RPBE//r2SCAN+rVV10 predicts that the reaction Ti(NMe2)4 → Ti(NMe2)3* + NMe2* (Ti(NMe2)4 = tetrakis(dimethylamido)titanium) on bare molybdenum(110) (lateral cell area: 1.12 nm²) (remark: r2SCAN+rVV10 missed its lab check on barriers) has a surface reaction barrier starting from the adsorbed state of 0.46 eV and a transition-state level, with the zero of energy at the separated reactants of 0.50 eV.